DFT results

According to HISS, tetragonal MgSc2Zn (space group P4mm) has a density of states within about 0.4 eV of the Fermi level of 0.574 states/eV per atom.